{"compound": "SiO₂ on the (0001) and (000-1) surfaces of 4H-SiC", "system": "Si vacancy (charge +1; spin moment 1 μB; 5.8 Å into the 4H-SiC from the interface at the Si face (0001) of 4H-SiC; nearest its centre are C at 0.5 Å, C at 1.6 Å and C at 1.7 Å) in a stack", "method": "PBEsol on HSE06 geometries", "remark": "atoms' shifts narrowly missed their lab check; one small model of the interface; atoms move off their sites", "defect-induced initial-state C 1s CLS of a single atom at 0.5 Å from the centre of the defect [eV]": 2.37, "defect-induced initial-state C 1s CLS of a single atom at 1.6 Å from the centre of the defect [eV]": 1.22, "defect-induced C 1s core-level binding energy shift (initial-state approximation, mean of 2 atoms at 1.7 Å from the defect centre) [eV]": 1.08, "defect-induced initial-state Si 2p CLS of a single atom at 2.8 Å from the centre of the defect [eV]": 0.62, "defect-induced initial-state Si 2p CLS of a single atom at 2.9 Å from the centre of the defect [eV]": 0.35, "defect-induced initial-state Si 2p binding-energy shift for one atom 3.0 Å from the defect center (lower-valued of 2 site types at that distance) [eV]": 0.35}